Task: estimate the ωB97X-D3(BJ) result for the reactant adduct in the vapor-phase protolysis step WO(NH2)2Cl2 + NH3 → WO(NH2)3Cl + HCl (in the singlet electronic state).
Answer: W-Cl bond length (bond that breaks during the reaction) 2.39 Å, MBO of the W–Cl bond that breaks in the reaction 0.89, H-N bond length (bond that breaks during the reaction) 1.02 Å, MBO of the H–N bond that breaks in the reaction 0.96, separation of the tungsten and nitrogen atoms between which the reaction forms a bond 2.30 Å and Mayer bond order for the tungsten–nitrogen bond established in the course of the reaction 0.46